{"formula": "Ga5 Ir1 Ru4", "sg": "P4/mmm", "xc": "r2SCAN meta-GGA", "principal component of the electric field gradient at the iridium site [×10²¹ V/m²]": -5.14, "ηQ(Ir)": 0.00, "magnitude of CQ(Ir) [MHz]": 101, "highest pure quadrupole resonance frequency of iridium [MHz]": 50.7}
{"formula": "Ca2 Ge3 O8", "sg": "C2/m", "case": "point defect V_Ca", "xc": "r²SCAN with HSE06 band edges", "remark": "further charges may be stable", "(3+/2+) thermodynamic transition level above the valence band edge [eV]": 0.62, "(3+/2+) thermodynamic transition level below the conduction band edge [eV]": 4.44}
{"formula": "Ag1 Cd1 Cu1 Si1 Te4", "sg": "I-4", "xc": "GW (G₀W₀@r²SCAN)", "calculated energy gap [eV]": 1.23}
{"formula": "Br8 Co2 Cs1 Hg1", "sg": "R-3", "xc": "r²SCAN+U+rVV10", "magnitude of CQ(Hg) [MHz]": 17.6, "highest pure quadrupole resonance frequency of mercury [MHz]": 8.81, "ηQ(Co)": 0.38}
{"formula": "BaCu2SiSeS3", "sg": "P1", "xc": "r2SCAN meta-GGA", "1D u_rms(Ba) at 0 K [Å]": 0.043, "1D u_rms(Cu) at 0 K [Å]": 0.059, "1D u_rms(Si) at 0 K [Å]": 0.049, "1D u_rms(Se) at 0 K [Å]": 0.046, "1D u_rms(S) at 0 K [Å]": 0.055}
{"formula": "Au1 Mn2 Pd2", "sg": "C2/m", "xc": "r²SCAN + SOC", "Mn orbital moment for magnetization along the b axis [Bohr magnetons]": 0.008, "m_orb(Mn) for M ∥ [1 0 0.23] [Bohr magnetons]": 0.013, "m_orb(Pd) for M ∥ [1 0 0.23] [Bohr magnetons]": 0.009, "m_orb(Au) for M ∥ [1 0 0.23] [Bohr magnetons]": 0.008}
{"formula": "As1 Cd2 Sb3 Sn2", "sg": "C2", "xc": "r²SCAN+rVV10", "1D u_rms(Cd) at 0 K [Å]": 0.048, "1D u_rms(Sn) at 0 K [Å]": 0.041, "1D u_rms(Sb) at 0 K [Å]": 0.042, "1D u_rms(As) at 0 K [Å]": 0.045}
{"formula": "half-Heusler HfCoSb", "xc": "revTPSS", "volume [Å3/atom]": 17.9}
{"formula": "Au1 Ir5 Y6", "sg": "Cmmm", "case": "Au-197 Moessbauer spectrometry", "xc": "r2SCAN meta-GGA", "quadrupole splitting ΔEQ of Au [mm/s]": 0.13}
{"formula": "La1 O1 Se2 Ti1", "sg": "C2/m", "xc": "r2SCAN meta-GGA", "μ0M [T]": 0.059}
{"formula": "cubic CuBr(110)/tetragonal CuInS2(110) interface", "xc": "HSE06 hybrid DFT", "remark": "this method missed its lab check", "conduction band offset ΔEc (positive if lower in CuInS2) [eV]": 0.43}
{"formula": "Ir3 Sc2 Si1", "sg": "R-3m", "case": "Ir-193 Moessbauer spectrometry", "xc": "r2SCAN meta-GGA", "quadrupole splitting ΔEQ of Ir [mm/s]": 4.59, "principal component of the electric field gradient at the iridium site [×10²¹ V/m²]": 25.8, "ηQ(Ir)": 0.99}